Computed values

amorphous gallium zinc oxide with an atomic Ga:Zn ratio of 1:2, Zn atom (bonded to 4 O; 2.87 Å from the defect) at interstitial H (charge -1; as H on metal; nearest metals Ga at 1.7 Å, Zn at 1.7 Å, Ga at 2.6 Å, Zn at 2.9 Å and Zn at 3.3 Å) by r2SCAN (remark: such values missed their lab check; a learned potential made the glass; usually not the lowest form at this charge) → zinc-67 quadrupolar coupling C_Q -13.0 MHz, electric-field-gradient (EFG) asymmetry η 0.48